Calculated properties

According to rSCAN, 2H-carborundum (hexagonal wurtzite as starting point) (remark: doubtful: it includes the strain energy of another functional's geometry) has an energy relative to the C2 structure of -814.8 meV/atom.
According to BKS (force field), silicon dioxide (P1) has an energy relative to the C2 structure of 0.00 meV/atom.